Calculated properties

formula & space group & system & theory & remark & result \\
\hline
Ca$_2$AgGaSe$_4$ & #121 & - & LDA & - & ΔE$_f$ -1.04 eV per atom \\
CoPt$_3$ & #221 & substitutional Sn impurity at the Pt site (SnPt), substituted fraction x = 1/24 & r²SCAN & - & substitutional energy -0.43 eV \\
ordered Ta$_{0.5}$Nb$_{0.5}$Pd$_3$ & #187 & - & PBEsol & - & V/N 15.0 Å³/atom \\
Ca$_6$ZnAl(100) & #139 & 7.9 Å thick film & WC & doubtful & D(E) averaged from about 0.2 eV below to about 0.2 eV above E$_F$ 1.036 states/eV per atom \\
ScPtPdZn & I-4m2 & neutral Sc vacancy, 32-atom cell, from the pure elements & SevenNet-0 (machine-learned potential) & - & energy of formation 3.06 eV \\
diplatinum silicide (Pt$_2$Si) & #157 & substitutional Mg impurity at the Si site (MgSi) (site 1 of 2), substituted fraction x = 1/9 & PET-OMat-S (machine-learned potential) & - & substitutional energy 0.75 eV \\
TaW7 & R-3m & neutral W vacancy (site 3 of 3), 32-atom cell & r²SCAN & - & D(E) averaged from about 0.4 eV below to about 0.4 eV above E$_F$ 0.448 states/eV per atom \\
Y6Ge2SbSe3 & P-1 & neutral Ge vacancy, 36-atom cell, from the pure elements & HSE06 & doubtful: it includes the strain energy of another functional's geometry & energy of formation 2.95 eV \\
HBiSe$_2$O$_6$ & #36 & two-dimensional (2D) nanosheet, 2-layer & r2SCAN+D3(BJ) & doubtful: the cell may not be fully relaxed & cleavage energy E$_{cl}$ 0.17 J/m2 \\
La8PtPd5 & I-4 & neutral La vacancy (next to 2 Pd and 1 Pt), 28-atom cell & r²SCAN & - & D(E) averaged from about 0.4 eV below to about 0.4 eV above E$_F$ 0.883 states/eV per atom \\
Pt9AuCu2 & P4/mmm & neutral Pt vacancy (site 2 of 4), 48-atom cell & HSE06 & - & D(E) averaged from about 0.4 eV below to about 0.4 eV above E$_F$ 0.610 states/eV per atom \\
SrZnC2N4 & P21/m & neutral C-on-Zn antisite, 32-atom cell & DD-r2SCANH & - & calculated largest eigenvalue gap in the neighborhood of the Fermi level 4.556 eV; calculated energy gap between occupied and unoccupied states 4.556 eV \\
SrNbNO$_2$(100) & #108 & 8.3 Å thick film & PBEsol & - & conduction band minimum below the vacuum level 3.14 eV \\
CrMnIrSi & F-43m & (110) surface, 6.2 Å film & PBEsol & doubtful & D(E) averaged from about 0.2 eV below to about 0.2 eV above E$_F$ 0.790 states/eV per atom; DOS spin polarization near E$_F$ 10.92 %; highest spin magnetic moment among all atomic sites 3.136 μ_B \\
Co$_2$Hf$_3$Si$_4$ & #12 & neutral Co-site vacancy (VCo), 27 atoms per supercell, pure elements as reference & SevenNet-0 (machine-learned potential) & - & energy of formation 1.65 eV \\
B2 rhodium aluminide & - & substitutional Pb impurity at the Rh site (PbRh), substituted fraction x = 1/16 & r²SCAN & - & cell length a 3.014 Å; average distance from the dopant site to its 8 nearest neighbors 2.753 Å; relative change in mean atomic volume 3.723 % \\